First-principles data

gaseous Ir(OMe), name: methoxoiridium; binary-encounter-Bethe (BEB) theory on G0W0 levels//ωB97X-D3(BJ) (remark: not checked against measurements); maximum total electron-impact ionization cross section: 12.7 Å²; electron impact energy at maximum σ_ion: 72 eV
W2C (space group P-31m), Au migration by the vacancy mechanism, on W's site, paired with a vacancy of W; RPBE on r2SCAN geometries (remark: the same calculation in r2SCAN missed its lab check); activation energy of diffusion at a fixed vacancy concentration: 2.67 eV